Simulation summary

Formula  Symmetry  Case  Theory  Remark  Substitution energy [eV]
CsCl-type RuSi  Pm-3m  Li_Si, 1 out of 16  LDA  doubtful: it includes the strain energy of another functional's geometry  -0.2
TaRuCu2  I4/mmm  Co_Ru, 1 out of 9  PBEsol  -  0.3
Zr2PtS6  P-3m1  vanadium substituting for Pt, 1 out of 4  MACE-MPA-0+D3(BJ) (machine-learned potential)  -  -0.6
Sr2Ag3Zn  Fmmm  Ba substituting for Sr (next to 8 Ag and 4 Zn), 1 in 12  r²SCAN  -  0.1
ε-InSe  P-6m2  Cu substituting for In (site 2 of 2), 1 in 16  r²SCAN  doubtful: it includes the strain energy of another functional's geometry  1.8
InAl5P4Sb2  P3m1  Te_Sb (next to 1 Al and 3 In), 1 out of 6  LDA  doubtful: it includes the strain energy of another functional's geometry  -0.1
hexagonal YGaO3  P63cm  Cu substituting for Ga, 1 in 6  LDA  doubtful: it includes the strain energy of another functional's geometry  4.1
NbW3S3Se5  Pm  P_S (site 2 of 3), 1 out of 6  r2SCAN+rVV10  -  1.8
AlB2-type MnB2  P6/mmm  Co_Mn, 1 out of 8  PET-OMat-S (machine-learned potential)  -  1.1
WMo3Se6Te2  P-6m2  P_Te, 1 out of 6  r2SCAN+D3(BJ)  -  0.2
Sr5Pb3F  Fmmm  As substituting for Pb (9-fold site), 1 in 12  optB88-vdW  doubtful: it includes the strain energy of another functional's geometry  -1.3
AgInSe2  R-3m  Cd substituting for In, 1 in 7  r²SCAN  -  0.6
MnPdTe2  R3m  Bi_Te (next to 3 Mn and 1 Pd), 1 out of 14  rVV10  -  0.9
MoP  P3m1  Sb_Mo, 1 out of 18  PBEsol  -  5.3
beta-W  -  Mg_W (12-fold site), 1 out of 32  SevenNet-0 (machine-learned potential)  -  0.9
Mn2PtNi5  Pbam  Au substituting for Pt, 1 in 4  SevenNet-0 (machine-learned potential)  -  0.8
TiPtSi  Pnma  Zr substituting for Ti, 1 in 8  r²SCAN  -  -0.3
Ga4PAsSb2  I-4  Te_P, 1 out of 4  r²SCAN  doubtful  1.1
Ca4MgIn3  R-3m  Si substituting for In (14-fold site), 1 in 12  PBEsol  -  0.4
Na2AgSbBr6  R3  Te_Br (site 1 of 2), 1 out of 24  MACE-MPA-0 (machine-learned potential)  -  1.7
CsRbCd2Sb2  P-3m1  Bi_Sb, 1 out of 8  LDA  doubtful: it includes the strain energy of another functional's geometry  0.2
Ca2Pt3Sn  R-3m  Fe_Pt, 1 out of 12  r²SCAN  doubtful: it includes the strain energy of another functional's geometry  1.7
CaYS2  R-3m  Pb_Ca, 1 out of 7  r2SCAN+rVV10  doubtful: it includes the strain energy of another functional's geometry  4.3
ZrSnS4  -  Ga_Sn in a sheet, 1 out of 6  r²SCAN  -  0.8
W2NCl8  P-1  Br substituting for Cl (site 4 of 4), 1 in 24  r2SCAN+rVV10  -  0.4
CsCl-type PdAl  -  Na_Pd, 1 out of 16  r²SCAN  -  2.8
PbTe3  P4/nmm  Bi_Pb, 1 out of 8  PET-OMat-S (machine-learned potential)  -  0.5
As2SSe2  C2/m  Si_As (6-fold site), 1 out of 12  PBEsol+D3(BJ)  doubtful: it includes the strain energy of another functional's geometry  -0.6
Ga2Al5P4As3  R3m  N_P (site 3 of 4), 1 out of 16  r²SCAN  -  0.4
AlB2-type VB2  -  Ta_V, 1 out of 8  BEEF-vdW  -  0.5
La2BiO2  I4/mmm  Sc_Bi, 1 out of 5  r²SCAN  -  2.3
In2Ga2Al3Sb7  P1  Si_Sb (site 3 of 7), 1 out of 14  r²SCAN  -  1.1